Computed values

| Compound | Symmetry | Case | Functional | Remark | Result |
|---|---|---|---|---|---|
| GaN:Se (P6₃mc) with [Se] = 9.2×10²⁰ cm⁻³ (2.08% of N sites) | - | periodic neutral impurities, r2SCAN lattice of the undoped host, spin-orbit coupling neglected | LAK on r2SCAN geometries | the same calculation in HSE06 missed its lab check | calculated Eg(doped) − Eg(undoped), taken between host-like band edges -0.003 eV |
| free pair of neutral sodium and ruthenium atoms | - | lowest-energy electronic solution found, vs. two non-interacting atoms | scalar-relativistic ωB97M-V | not checked against measurements | interaction potential at an internuclear distance of 1.8 Å 2.375 eV; interaction potential at an internuclear distance of 2 Å 0.488 eV; interaction potential at an internuclear distance of 2.2 Å -0.485 eV; interaction potential at an internuclear distance of 2.4 Å -0.971 eV |
| SiC | #186 | Mo substituting for Si at the 90° Si-core basal Shockley partial, 4H polytype, Burgers vector 1/3⟨1-100⟩, line along ⟨11-20⟩, glide plane (0001), core structure: glide set, with the double-period reconstruction, one defect per 12.3 Å of line | dielectric-dependent r2SCAN hybrid on r2SCAN geometries | the same calculation in r2SCAN missed its lab check in Si | segregation energy to the dislocation for charge state 0, sign chosen so that positive means attraction 1.12 eV |
| the gas-phase dissociative ionization e⁻ + GeH3F → GeH2F + H⁺ + 2 e⁻ | - | - | CCSD(T)//ωB97X-D3(BJ) | not checked against measurements | reaction threshold energy from thermochemistry at 0 K 17.23 eV |
| O-deficient monoclinic HfO₂ (P21/c) with 1.56% of O sites vacant and uncompensated | - | lattice-matched to the (001) plane of the polar phase at -2% biaxial strain, in its own lowest-energy orientation, Hf₃₂O₆₃ supercell | PBEsol | not checked against measurements | ΔE vs. polar Pca21 film -45.9 meV per formula unit |
| Mo(110) surface covered by half a monolayer of oxygen on triply coordinated sites in a (2×1) pattern | - | reaction Hf(NMe2)4 → C8H23HfN4* + H* (by C-H scission, on the surface's metal atoms; Hf(NMe2)4 = tetrakis(dimethylamido)hafnium), 1.12 nm² periodic slab, gas held at 10 Pa | transition-state theory on r2SCAN+rVV10 | this method missed its lab check on sticking probabilities; a lower path may exist; assumes that the H is carried off; crowded by its periodic images; other bonds change too; the adsorbed molecule has a nearly broken bond; with estimated vibrations | log10(net TOF / s⁻¹) at 150 °C, without competing reactions 2.9; log10(net TOF / s⁻¹) at 250 °C, without competing reactions 4.0; log10(net TOF / s⁻¹) at 350 °C, without competing reactions 4.0; log10(net TOF / s⁻¹) at 450 °C, without competing reactions 4.0 |
| amorphous In-Ga-Zn-O (In:Ga:Zn = 3:1:2) | - | In atom (bonded to 4 O and 1 H; to 5 O without the defect; 1.83 Å from the defect) at interstitial H (charge -1; as H on metal; nearest metals Ga at 1.8 Å, In at 1.8 Å, Zn at 2.9 Å, In at 3.0 Å and In at 3.3 Å) | r2SCAN | such values missed their lab check, which had only other elements; a learned potential made the glass; usually not the lowest form at this charge | indium-115 quadrupolar coupling C_Q -264 MHz; quadrupole asymmetry parameter η 0.34 |
| aqueous half-reaction [Fe(NO3)(H2O)5]²⁺ + e⁻ ⇌ [Fe(NO3)(H2O)5]⁺ | - | ligand, in any protonation state: nitrate | PBE0-D3(BJ)/SMD//B3LYP-D4 with no outer waters and a literature proton hydration energy | the same calculation in ωB97M-V/SMD missed its lab check; the method's mean absolute error on like measurements is 0.38 V | E°_red (vs. SHE) 1.51 V |